Simulation summary

## Hf1 P1 Rh1 (space group P-62m)
vdW-DF3-opt1 results
remark: doubtful: it includes the strain energy of another functional's geometry
enthalpy of formation: -1.21 eV atom⁻¹

## C3 Sn7 (space group Imm2)
HSE06 results
enthalpy of formation: 0.72 eV atom⁻¹